HSE06 hybrid DFT predicts that the Cl_O defect in melt-quenched amorphous InGaZnO4 (quench rate: 270 K/ps) (at an O site originally bonded to Ga at 1.82 Å, In at 2.14 Å, In at 2.32 Å) (remark: a learned potential made the glass; not checked against measurements; one site in one model; includes a lasting rearrangement of the glass) has an incorporation energy of ½Cl2 into the O vacancy (initial charge 0, final charge +1, Fermi energy at the CBM, negative if exothermic) of -1.63 eV and an incorporation energy of ½Cl2 into the O vacancy (initial charge +2, final charge +1, Fermi energy at the CBM, negative if exothermic) of -1.53 eV.